First-principles data

r2SCAN gives orthorhombic HfTiN (Cmmm) a volume of 13.8 A^3/atom.

r2SCAN+rVV10 gives B3 BeTe (temperature: 600) a lattice thermal conductivity along the most conductive direction at 600 K (BTE, r2SCAN) of 40.21 W/m-K, a lattice contribution to the thermal conductivity at 600 K (directional average, single isotope per element, r2SCAN + BTE) of 52.70 W/m-K, a 4-phonon to total scattering rate ratio for heat-carrying modes (phonon BTE, r2SCAN, 600 K) of 27.3 %, a mean free path above which phonons carry half of the heat at 600 K (Boltzmann transport, r²SCAN) of 86.8 nm, a lattice thermal conductivity along the a axis at 600 K from the Boltzmann transport equation with r2SCAN of 40.21 W/m-K and a lattice contribution to the thermal conductivity along b at 600 K (Boltzmann transport, r2SCAN meta-GGA) of 40.21 W/m-K.

r2SCAN+rVV10 predicts that Ba7Bi3O2 (I4/mmm) has an electron mean free path–resistivity product λρ_0 of 52.5 10⁻¹⁶ Ω m², a ρ × λ (best axis) of 40.6 10⁻¹⁶ Ω m², a resistivity–mean free path product along the least favorable axis of 126.5 10⁻¹⁶ Ω m² and a transport spin polarisation Pt (negative for minority spin) of 0.00 %.

r2SCAN gives a (10-3) slab of monoclinic Sc4Pd2In5 (P2/m) a work function φ of 3.92 eV.

at 0 K, r2SCAN+rVV10 predicts that orthorhombic ordered GeSe0.5S0.5 (Pmc21) has a largest clamped electro-optic coefficient of 7.53 pm/V, a largest product of refractive index cubed and clamped Pockels coefficient of 304.3 pm/V and a n³r^S/ε in the optimum orientation (ε ∥ applied field) of 15.77 pm/V.

r2SCAN gives cubic KEuIrH6 (F-43m) a volumetric mass density of 5.71 g/cm³, a decomposition energy ΔEd (compound minus competing phases) of -30 meV/atom and a cohesive energy of the solid of 3.30 eV atom⁻¹.

r2SCAN+rVV10 predicts that a (11-20) slab of rhombohedral CdIn4As4Se (R3m) has an E_vac − E_VBM of 5.22 eV.

r2SCAN+rVV10 gives a (011) slab of orthorhombic Na2HgPb (Cmcm) a surface formation energy of 0.50 J m⁻².